We ran r2SCAN+rVV10 on W2MoSe4S2 [P3m1] and found that its E above hull is 41 meV/atom, its cohesive energy is 5.14 eV/atom, its crystal density is 7.64 g/cm3 and its DFT+SOC formation energy is -0.704 eV/atom.
We ran r2SCAN on AgZn6Al [P4/mmm] and found that its principal component of the electric field gradient at the silver site is 1.02 ×10²¹ V/m², its electric field gradient asymmetry η at the silver nucleus is 0.00, its principal component of the electric field gradient at the aluminum site is -0.37 ×10²¹ V/m², its electric field gradient asymmetry η at the aluminum nucleus is 0.00, its absolute value of eQV_zz/h at the aluminum nucleus is 1.30 MHz and its highest ν_NQR(Al) is 0.390 MHz.
We ran r2SCAN on Ca2Mg6In3 [P-62m] and found that its nearest-neighbour Mg–In distance is 2.85 Å and its nearest-neighbour Ca–Mg distance is 3.51 Å.
We ran r2SCAN on ZnTa2O6 [C2/m] and found that its E above hull is 78 meV/atom, its cohesive energy is 6.54 eV/atom, its crystal density is 7.90 g/cm3 and its DFT+SOC formation energy is -2.712 eV/atom.
When Sc3Pd4Si4 [Immm] is calculated with r2SCAN, the average net Bader charge per Sc atom is 1.61 e, the average net Bader charge per Pd atom is -0.94 e and the average net Bader charge per Si atom is -0.27 e.
When SrRhAuGa2 [P4/nmm] is calculated with r2SCAN, the heat of formation is -0.71 eV/atom.
We ran r2SCAN+rVV10 on LiNb6Cl19 [Pmma] and found that its principal component of the electric field gradient at the lithium site is 0.057 ×10²¹ V/m², its electric field gradient asymmetry η at the lithium nucleus is 0.39, its absolute value of eQV_zz/h at the lithium nucleus is 0.055 MHz and its highest ν_NQR(Li) is 0.028 MHz.
We ran r2SCAN on Y3Sc2Sn3 [P63/mcm] and found that its heat of formation is -0.84 eV/atom.
We ran HSE06 on Sm5Nb2O12 [C2/m] (remark: 4f moments left out) and found that its maximum magnitude of the atomic-sphere moment μ(Nb) is 0.20 μB.
We ran r2SCAN+rVV10 shifted to the HSE06 gap on KGaBr6 [P1] and found that its calculated E_onset − Eg is 0.05 eV, its E_onset (direct absorption, α = 10/μm) is 3.46 eV, its direct optical absorption coefficient α at λ = 589 nm is 0.00 per μm and its limiting efficiency of a 0.5-micrometre-thick solar cell based on the direct absorption spectrum is 1.7 %.
We ran r2SCAN+rVV10 on KBrF [I4/mmm] and found that its E above hull is 0.0 meV/atom, its cohesive energy is 3.08 eV/atom and its crystal density is 3.31 g/cm3.
When La3Pt8Sb [R3m] is calculated with r2SCAN, the La 5d orbital occupancy per atom is 2.1, the band center ε_5d − EF of occupied La states is -3.44 eV, the La 4f orbital occupancy per atom is 0.2, the band center ε_4f − EF of occupied La states is -2.51 eV, the Pt 5d orbital occupancy per atom is 8.9 and the band center ε_5d − EF of occupied Pt states is -3.45 eV.